Computed values

wurtzite CdS (P6₃mc) containing 1.2×10²¹ cm⁻³ of Cl on the S site (6.25% substitution), periodic array of neutral dopants, at the undoped r2SCAN+rVV10 lattice, no spin-orbit coupling; LAK on r2SCAN geometries (remark: not checked against measurements); E_F relative to the CB edge 1.235 eV
a-InGaZnO (In:Ga:Zn = 10:1:1), In atom (neighbours O at 2.17, 2.20, 2.21, 2.29 and 2.31 Å; H at 1.81 Å; nearest metal In at 3.36 Å; 1.81 Å from the defect) at interstitial H (charge -1; as H on metal; nearest metals In at 1.8 Å, In at 2.6 Å, In at 2.9 Å, In at 3.0 Å and In at 3.1 Å); r2SCAN (remark: not checked against measurements; a learned potential made the glass; the structure isn't a minimum in HSE06; usually not the lowest form at this charge; without the cell's charged background, about 0.2 eV higher per unit of positive charge; with the core hole its sign may differ); In 1s binding energy shift without final-state effects, relative to the In average in the defect-free film -0.25 eV; In 1s binding energy shift in the initial-state approximation, relative to the same atom without the defect -0.44 eV
a single Ir adatom on Nb(100); transition-state theory on RPBE with r2SCAN+rVV10's prefactor (remark: the same calculation in r2SCAN+rVV10 missed its lab check on barriers; the prefactor is assumed, and may be tenfold off); rate constant k_ex(25 °C) per path for exchange with a surface atom 8.1e-14 s⁻¹; rate constant k_ex(100 °C) per path for exchange with a surface atom 1.1e-08 s⁻¹; rate constant k_ex(250 °C) per path for exchange with a surface atom 0.0073 s⁻¹; rate constant k_ex(400 °C) per path for exchange with a surface atom 13 s⁻¹
short-circuited Pt(111)/Hf0.5Zr0.5O2(111)/Pt(111) capacitor with the film in the ferroelectric Pca2_1 phase, 6 cation planes thick, ordered alloy, fcc Pt strained to fit the film, abrupt single-domain model, polarization counted from cubic fluorite, with 1/2 O added and 1/2 H added for each outermost cation at its top interface, polarized away from the top interface, planes counted from the interface that the polarization points away from; r2SCAN+rVV10 (remark: not checked against measurements; an electrode reconstructed); mean cation Bader charge q_Bader in cation plane 1 2.66 e; mean cation Bader charge q_Bader in cation plane 2 2.68 e; mean cation Bader charge q_Bader in cation plane 3 2.67 e; mean cation Bader charge q_Bader in cation plane 4 2.67 e; mean cation Bader charge q_Bader in cation plane 5 2.67 e; mean cation Bader charge q_Bader in cation plane 6 2.58 e
fluorinated α-Al2O3(0001) with 10.2×10¹⁴ F/cm², reaction AlI* + F* + SiI4(g) → AlI2* + SiFI3(g) at a top Al atom (originally bonded to 3 F and 3 O), in a rebuilt form of the surface, 1.37 nm² cell; r2SCAN+rVV10 (remark: not checked against measurements; a state may be metastable; the surface has many rebuilt forms, and lower ones may exist); reaction energy of the ligand uptake step 0.13 eV
rutile cell of 16 TiO2 formula units with 1 Ti replaced with Dy and 1 H inserted interstitially, lowest arrangement found, stress-free, space group P1, the ideal rutile cell's axes a ≤ b; LDA (remark: the same calculation in PBEsol on the r2SCAN+rVV10 structure missed its lab check; the rutile cell can't hold a distortion that may lower it); optical dielectric constant ε_opt (E ∥ a) 6.96; ε_∞ along b 6.98; ε_∞ along c 8.14
reaction TiCpCl3* → TiCl3* + (Cp)* on Al-terminated Al3Ti(110) precovered with 17.1 H per nm², 1.4 nm² cell; harmonic transition-state theory on RPBE//rev-vdW-DF2 (remark: the layer rearranges into a higher form than its reference, and a lower one may exist; the search may have missed a lower arrangement of the layer; the path may rise further; any barrier to entering the layer is left out; only an estimate, as no saddle converged; may be too fast, as any rise to the separated fragments isn't counted); log10 of the probability of reaction per impinging gas molecule at 300 °C, provided the layer does not block it -21.3
a single Co adatom on Al(111) with Ag in a quarter of its top layer; transition-state theory on RPBE with r2SCAN+rVV10's prefactor (remark: not checked against measurements; the adatom is metastable, as it's lower once it enters or rearranges the surface; functionals disagree on its spin; the added element's arrangement is assumed); single-path hopping rate in the most favourable direction at 25 °C 11 s⁻¹; single-path hopping rate in the most favourable direction at 100 °C 2300 s⁻¹; single-path hopping rate in the most favourable direction at 250 °C 970000 s⁻¹; single-path hopping rate in the most favourable direction at 400 °C 2.8e+07 s⁻¹